Computed values

r2SCAN+U, with HSE06's ε∞ run on CoSnTa2O8 (cobalt tin tantalum oxide) (C2/c, monoclinic) finished: total (electronic + ionic) dielectric constant = 17.3
r2SCAN+rVV10 run on Mg2InSbTe2 (R3m), (11-26) surface finished: surface energy σ = 0.53 J/m²